Calculated properties

Hf$_{3}$Ge$_{3}$N$_{8}$ [C2], $\mathrm{Al_{Ge}}$ (site 1 of 2), 1 in 6 / WC (remark: doubtful: it includes the strain energy of another functional's geometry) / substitution energy: -1.49 eV
diamond-cubic germanium, $\mathrm{Br_{Ge}}$, 1 in 54 / r2SCAN+D3(BJ) (remark: doubtful) / substitution energy: 2.53 eV
Ga4P3As [Pm], S substituting for P (site 5 of 6), 1 in 12 / mBEEF (remark: doubtful: it includes the strain energy of another functional's geometry) / substitution energy: 0.94 eV
monoclinic InVO4 [C2/m], Tl substituting for In (site 1 of 2), 1 in 4 / r²SCAN / substitution energy: 2.89 eV
kotulskite (palladium monotelluride) [P6$_{3}$/mmc], $\mathrm{Cl_{Te}}$, 1 in 16 / optB88-vdW (remark: doubtful: it includes the strain energy of another functional's geometry) / substitution energy: -0.12 eV
Pd2Si [P31m], Rh substituting for Pd (4-fold site), 1 in 18 / r²SCAN / substitution energy: -0.19 eV
chalcopyrite ZnGeSb$_{2}$ [I$\bar{4}$2d], $\mathrm{Te_{Sb}}$, 1 in 16 / r2SCAN+D3(BJ)-ATM / substitution energy: 0.30 eV
Pd$_{3}$Te$_{4}$ [C2/m], $\mathrm{I_{Te}}$ (4-fold site), 1 in 16 / GGA-PBEsol / substitution energy: 0.21 eV
SrPtPd$_{2}$As [C2/m], $\mathrm{Ca_{Sr}}$, 1 in 6 / r²SCAN / substitution energy: 0.04 eV
chalcopyrite ZnGeAs2 [I-42d], Be substituting for Zn, 1 in 8 / PET-OMAD-S+D3(BJ) (machine-learned potential) / substitution energy: -0.07 eV
Hf8C4N [R-3m], O substituting for C (site 1 of 2), 1 in 8 / GGA-PBEsol / substitution energy: -3.55 eV
hcp Ru [P63/mmc], Zr substituting for Ru, 1 in 36 / HSE06 / substitution energy: -0.40 eV
ordered HgSn$_{0.5}$Si$_{0.5}$P$_{2}$ [I$\bar{4}$], $\mathrm{As_{P}}$, 1 in 16 / r2SCAN+SOC (remark: doubtful: it includes the strain energy of another functional's geometry) / substitution energy: 0.08 eV
In$_{4}$Al$_{3}$Sb$_{7}$ [Cm], $\mathrm{Sn_{Sb}}$ (site 5 of 7), 1 in 21 / GGA-PBEsol (remark: doubtful) / substitution energy: 0.65 eV
ordered In$_{0.5}$Al$_{1.5}$BAs$_{3}$ [P1], $\mathrm{Si_{B}}$ (site 1 of 2), 1 in 4 / HSE06 (remark: doubtful: it includes the strain energy of another functional's geometry) / substitution energy: -0.71 eV
Y$_{2}$LuScO$_{6}$ [P$\bar{6}$m2], $\mathrm{S_{O}}$ (next to 3 Lu), 1 in 18 / GAM (remark: doubtful: it includes the strain energy of another functional's geometry) / substitution energy: 4.57 eV
NaAuTe [P6$_{3}$/mmc], $\mathrm{Pb_{Au}}$, 1 in 8 / PBEsol+D3(BJ) (remark: doubtful: it includes the strain energy of another functional's geometry) / substitution energy: 1.10 eV
Ru$_{3}$Rh$_{2}$CoAl$_{6}$ [C2/m], $\mathrm{Pt_{Ru}}$ (site 1 of 2), 1 in 6 / GGA-PBEsol / substitution energy: -1.14 eV
Sn3Si2 [Cm], Ge substituting for Si (next to 1 Si and 3 Sn), 1 in 12 / GGA-PBEsol / substitution energy: -0.16 eV
Ba2Au4Sn3Sb [C222], Li substituting for Au (site 1 of 3), 1 in 12 / HSE06 / substitution energy: -0.05 eV
chalcopyrite cadmium tin phosphide [I$\bar{4}$2d], $\mathrm{Au_{Cd}}$, 1 in 8 / HSE06 / substitution energy: 1.40 eV
Ga$_{4}$Al$_{2}$N$_{5}$P [Cm], $\mathrm{S_{P}}$, 1 in 6 / LDA (remark: doubtful: it includes the strain energy of another functional's geometry) / substitution energy: -0.68 eV
Cs2Li3Br5 [C2/m], Te substituting for Br (4-fold site), 1 in 15 / LDA (remark: doubtful: it includes the strain energy of another functional's geometry) / substitution energy: 3.44 eV
ordered CdS$_{0.5}$Te$_{0.5}$ [P3m1], $\mathrm{As_{S}}$ (site 2 of 3), 1 in 9 / r²SCAN / substitution energy: 1.91 eV
PtCu$_{3}$Zn$_{4}$ [Pmma], $\mathrm{Al_{Zn}}$ (site 2 of 2), 1 in 16 / SevenNet-l3i5 (machine-learned potential) / substitution energy: -0.59 eV
MgHg2ZnTe4 [P3m1], Ag substituting for Zn, 1 in 4 / mBEEF (remark: doubtful: it includes the strain energy of another functional's geometry) / substitution energy: 0.96 eV
SnGeSi$_{10}$ [Pmm2], $\mathrm{As_{Si}}$ (site 7 of 10), 1 in 20 / HSE06 (remark: doubtful: it includes the strain energy of another functional's geometry) / substitution energy: 0.51 eV
ordered Sn$_{0.1875}$Si$_{0.8125}$ [Cm], $\mathrm{Co_{Si}}$ (site 5 of 13), 1 in 26 / GGA-PBEsol (remark: doubtful: it relaxed to a cell whose proportions differ from the given one's by over 8%) / substitution energy: 1.05 eV
LiGaSi2O6 [C2/c], Sb substituting for Si, 1 in 8 / r²SCAN / substitution energy: 7.00 eV
RbPt2S3 [R-3m], Ag substituting for Pt (6-fold site), 1 in 8 / r²SCAN (remark: doubtful: it includes the strain energy of another functional's geometry) / substitution energy: 2.34 eV
Zr$_{2}$NiGe$_{2}$ [C2/m], $\mathrm{Fe_{Ni}}$, 1 in 6 / SevenNet-0 (machine-learned potential) / substitution energy: 0.57 eV
Ca$_{5}$Y$_{3}$S$_{8}$ [R$\bar{3}$m], $\mathrm{Hf_{Ca}}$ (site 1 of 3), 1 in 10 / GGA-PBEsol (remark: doubtful) / substitution energy: 2.22 eV